formula, symmetry, theory, result, observed
LiNbO3-type magnesium titanate, "R3c, #161", HSE06, ΔE_f -3.07 eV atom⁻¹, "MgTiO3 (geikelite, R-3): formation enthalpy = -1572.8 kJ/mol, or -3.2602 eV/atom (298.15 K)"
GeSiS3, C2/m, r2SCAN+rVV10, average volume per atom 21.9 Å³ per atom, -
CsPrS2, "P63/mmc, #194", r2SCAN+rVV10, B_0 43 GPa, -
betaII-lithium iron silicate, -, "r2SCAN+U, with HSE06's ε∞", static relative permittivity 6.7, -